thallium iron chloride (Tl2FeCl4) (#4)
functional: r2SCAN+U+rVV10
V/N: 28.3 Å3/atom

D022 VPd3 (#139)
functional: r2SCAN meta-GGA
wavelength at the reflectance minimum: 560 nm
reflectivity at the dip wavelength: 59 %

La6ReO12 (R-3)
functional: r2SCAN meta-GGA
Re quadrupolar coupling constant CQ (absolute value): 965 MHz
maximum rhenium nuclear quadrupole resonance (NQR) frequency: 290 MHz

silver palladium fluoride (Ag2PdF8) (#12)
functional: r2SCAN meta-GGA
site-averaged Ag spin moment (incl. induced contributions): 1 Bohr magnetons

HfTiCSe (P-3m1)
functional: r2SCAN meta-GGA
real dielectric function ε1(633 nm): 0.66
imaginary dielectric function ε2(633 nm): 13

intermetallic Sr3Ag4Al2 (#12)
functional: r2SCAN meta-GGA
stiffness coefficient c44: 11.9 GPa
stiffness coefficient c55: 16.1 GPa
stiffness coefficient c66: 16.8 GPa
stiffness coefficient c15: 2.3 GPa
stiffness coefficient c25: -4.4 GPa
stiffness coefficient c35: -4.1 GPa

LaAcI5 (P21/m)
functional: r2SCAN+rVV10
net magnetization: 0.00 μB per atom

intermetallic Ti3TaIr2 (#123)
functional: r2SCAN meta-GGA
unscreened Drude ħω_p: 4.23 eV
minimum principal-axis bare plasma energy ħω_p,min: 2.28 eV
energy of the lowest-lying plasmon: 11.84 eV
percentage of solar radiation absorbed by an opaque slab: 40 %
visible light transmittance of a 10 nm film: 23 %
hyperbolic bandwidth: 0.00 eV